Computed values

formula & system & theory & remark & result \\
\hline
amorphous Ga-Zn oxide (Ga:Zn = 1:5) & Zn atom (bonded to 5 O; 3.41 Å from the defect) at an O vacancy holding two H (charge +2; as one H on metal and a hydroxyl; the missing O was bonded to 1 Ga and 3 Zn; nearest metals Ga at 1.7 Å, Zn at 2.1 Å, Zn at 2.1 Å, Zn at 2.3 Å and Zn at 3.4 Å) & r2SCAN & such values missed their lab check; a learned potential made the glass & ⁶⁷Zn NMR quadrupolar coupling parameter C_Q -11.9 MHz; η (EFG) 0.77 \\
a-InZnO (In:Zn = 1:3) & Zn atom (bonded to 4 O at 1.89 to 2.09 Å), defect-free, quenched sample 7 & HSE06 on r2SCAN geometries & such values missed their lab check; a learned potential made the glass & ⁶⁷Zn NMR quadrupolar coupling parameter C_Q 25.4 MHz \\
a-GaZnO (Ga:Zn = 1:2) & Zn atom (bonded to 4 O at 1.93 to 2.09 Å) (the higher in coupling of 2 such), defect-free, quenched sample 7 & HSE06 on r2SCAN geometries & such values missed their lab check; a learned potential made the glass & ⁶⁷Zn NMR quadrupolar coupling parameter C_Q 16.6 MHz \\
a-GaZnO (Ga:Zn = 1:1) & Zn atom (bonded to 4 O; 3.82 Å from the defect) at an O vacancy with one H 4.0 Å away (charge -1; as H on metal; the missing O was bonded to 2 Ga and 2 Zn; the metals nearest to the vacant site are Ga at 1.3 Å, Zn at 1.8 Å, Zn at 2.1 Å, Zn at 3.2 Å and Zn at 3.4 Å) & LAK on r2SCAN geometries & such values missed their lab check; a learned potential made the glass; metals trap two of the electrons; the sign means little, as η is near 1 & ⁶⁷Zn NMR quadrupolar coupling parameter C_Q 11.4 MHz \\
amorphous In-Ga-Zn oxide (In:Ga:Zn = 2:3:1) & Zn atom (bonded to 4 O; 2.87 Å from the defect) at an O vacancy (charge 0; the missing O was bonded to 2 In and 1 Ga; nearest metals Ga at 1.5 Å, In at 2.4 Å, In at 2.5 Å, Zn at 2.9 Å and Ga at 2.9 Å) & LAK on r2SCAN geometries & such values missed their lab check; a learned potential made the glass & ⁶⁷Zn NMR quadrupolar coupling parameter C_Q 17.3 MHz \\
amorphous In-Ga-Zn-O (In:Ga:Zn = 3:1:1) & Zn atom (bonded to 4 O at 1.96 to 2.00 Å), defect-free, quenched sample 8 & r2SCAN & such values missed their lab check; a learned potential made the glass & ⁶⁷Zn NMR quadrupolar coupling parameter C_Q 13.2 MHz; η (EFG) 0.14 \\
amorphous In-Ga-Zn oxide (In:Ga:Zn = 3:1:2) & Zn atom (bonded to 4 O; 3.46 Å from the defect) at interstitial H (charge -1; as a hydroxyl; nearest metals Ga at 2.3 Å, Zn at 2.5 Å, In at 2.6 Å, In at 2.8 Å and Zn at 2.8 Å) & r2SCAN & such values missed their lab check; a learned potential made the glass; it may ionize in a larger cell; metals trap two of the electrons, and in HSE06 such forms are almost never as stable as charge +1 & ⁶⁷Zn NMR quadrupolar coupling parameter C_Q 12.4 MHz; η (EFG) 0.71 \\
amorphous In-Zn oxide (In:Zn = 5:1) & Zn atom (bonded to 4 O; 2.90 Å from the defect) at interstitial H (charge -1; as a hydroxyl; nearest metals In at 2.6 Å, In at 2.6 Å, In at 2.7 Å, Zn at 2.9 Å and In at 2.9 Å) & LAK on r2SCAN geometries & such values missed their lab check; a learned potential made the glass; it may ionize in a larger cell; metals trap two of the electrons, and in HSE06 such forms are almost never as stable as charge +1; includes a lasting rearrangement of the glass & ⁶⁷Zn NMR quadrupolar coupling parameter C_Q 19.8 MHz \\
amorphous In-Ga-Zn-O (In:Ga:Zn = 1:1:2) & Zn atom (neighbours O at 1.99, 2.00 and 2.01 Å; H at 1.60 Å; nearest metal Zn at 2.66 Å; 1.6 Å from the defect) at interstitial H (charge -1; as H on metal; nearest metals Zn at 1.6 Å, Zn at 1.9 Å, Ga at 2.5 Å, Zn at 2.6 Å and Ga at 3.0 Å) & HSE06 on r2SCAN geometries & such values missed their lab check; a learned potential made the glass; usually not the lowest form at this charge & ⁶⁷Zn NMR quadrupolar coupling parameter C_Q -17.0 MHz; η (EFG) 0.68 \\
amorphous In-Ga-Zn-O (In:Ga:Zn = 5:1:6) & Zn atom (bonded to 4 O; 2.80 Å from the defect) at interstitial H (charge -1; as a hydroxyl; nearest metals Zn at 2.6 Å, In at 2.7 Å, Ga at 2.8 Å, Zn at 2.8 Å and In at 2.8 Å) & LAK on r2SCAN geometries & such values missed their lab check; a learned potential made the glass; it may ionize in a larger cell; metals trap two of the electrons, and in HSE06 such forms are almost never as stable as charge +1 & ⁶⁷Zn NMR quadrupolar coupling parameter C_Q 45.7 MHz \\
amorphous In-Ga-Zn-O (In:Ga:Zn = 1:3:6) & Zn atom (bonded to 4 O at 1.90 to 2.13 Å), defect-free, quenched sample 6 & r2SCAN & such values missed their lab check; a learned potential made the glass & ⁶⁷Zn NMR quadrupolar coupling parameter C_Q -24.8 MHz; η (EFG) 0.88 \\
a-InZnO (In:Zn = 1:5) & Zn atom (bonded to 4 O; 3.33 Å from the defect) at interstitial H (charge -1; as H on metal; nearest metals Zn at 1.7 Å, Zn at 1.7 Å, Zn at 2.1 Å, Zn at 2.6 Å and In at 3.1 Å) & r2SCAN & such values missed their lab check; a learned potential made the glass; usually not the lowest form at this charge & ⁶⁷Zn NMR quadrupolar coupling parameter C_Q -7.7 MHz; η (EFG) 0.85 \\
amorphous In-Zn oxide (In:Zn = 1:1) & Zn atom (bonded to 5 O at 1.94 to 2.23 Å), defect-free, quenched sample 6 & r2SCAN & such values missed their lab check; a learned potential made the glass & ⁶⁷Zn NMR quadrupolar coupling parameter C_Q -17.4 MHz; η (EFG) 0.31 \\
amorphous In-Ga-Zn-O (In:Ga:Zn = 1:3:2) & Zn atom (bonded to 4 O; 2.82 Å from the defect) at interstitial H (charge -1; as a hydroxyl; nearest metals Ga at 2.4 Å, Zn at 2.5 Å, In at 2.6 Å, Zn at 2.8 Å and Zn at 2.8 Å) & r2SCAN & such values missed their lab check; a learned potential made the glass; metals trap two of the electrons, and in HSE06 such forms are almost never as stable as charge +1 & ⁶⁷Zn NMR quadrupolar coupling parameter C_Q 36.5 MHz; η (EFG) 0.10 \\
a-GaZnO (Ga:Zn = 5:1) & Zn atom (bonded to 4 O; 3.23 Å from the defect) at interstitial H (charge -1; as H on metal; nearest metals Ga at 1.6 Å, Zn at 2.0 Å, Ga at 3.1 Å, Zn at 3.1 Å and Zn at 3.2 Å) & r2SCAN & such values missed their lab check; a learned potential made the glass; usually not the lowest form at this charge; includes a lasting rearrangement of the glass & ⁶⁷Zn NMR quadrupolar coupling parameter C_Q -14.3 MHz; η (EFG) 0.88 \\
amorphous In-Ga-Zn oxide (In:Ga:Zn = 2:1:3) & Zn atom (neighbours O at 1.99, 2.02 and 2.06 Å; H at 1.61 Å; nearest metal Zn at 2.69 Å; 1.61 Å from the defect) at an O vacancy holding one H (charge -1; as H on metal; the missing O was bonded to 2 In and 2 Zn; nearest metals In at 1.4 Å, In at 2.3 Å, Zn at 2.4 Å, Zn at 3.1 Å and Zn at 3.1 Å) & r2SCAN & such values missed their lab check; a learned potential made the glass; it may ionize in a larger cell; metals trap two of the electrons, and in HSE06 such forms are almost never as stable as charge +1 & ⁶⁷Zn NMR quadrupolar coupling parameter C_Q -20.0 MHz; η (EFG) 0.75 \\